DFT results

At the one-shot HSE06 on r2SCAN+rVV10 orbitals and geometries level, an unsupported (0001)-oriented slab of 6 cation layers from the P-3m1 hexagonal polymorph of La₂O₃ (indexed on a 3.9 × 3.9 × 6.1 Å cell, 2×2 cell, bare, doped with 1 Lu for La per 53 Å² cell, dopants in the middle layers) (remark: not checked against measurements) shows a solution energy (taking up bixbyite Lu2O3 and giving off hexagonal La2O3) of 0.791 eV per Lu.

According to PBEsol on r2SCAN+rVV10 geometries, a free-standing (101) film of 6 cation layers cut from tetragonal (P42/nmc) ZrO2 (indexed on a 3.6 × 3.6 × 5.2 Å cell, bare, doped with 2 Lu for Zr and 1 O vacancy per 45 Å² cell, dopants in the middle layers) (remark: not checked against measurements; the doped film is only metastable) has a solution energy (taking up bixbyite Lu2O3 and giving off monoclinic ZrO2) of -0.050 eV per Lu and a magnitude of the change on doping in the vacuum-level step of 0.01 eV.